Computed values

Within DFT-PBE, a neutral Te-on-In antisite defect (5-fold site) in a sheet of In2Al2Se3Te3 (supercell size: 20 atoms) is found to have a calculated E_gap (HOMO-LUMO) of 0.000 eV.
A substitutional F impurity at the O site (site 5 of 6) in Zn3InGaO6 (#160) (16.7% F substitution) was studied in DFT-PBEsol, where its calculated E_gap (HOMO-LUMO) equals 0.000 eV.
A substitutional Sn impurity at the In site (site 3 of 4) in In2AlP2Sb (#156) (1 in every 12 substituted) was studied in HSEsol (remark: doubtful: the step to a band edge, which was taken from another method's bands, may not hold here), where its calculated E_gap (HOMO-LUMO) equals 0.000 eV.
A substitutional Y impurity at the K site in KCuH3 (#140) (1 in every 8 substituted) was studied in DFT-r2SCAN, where its calculated E_gap (HOMO-LUMO) equals 0.000 eV.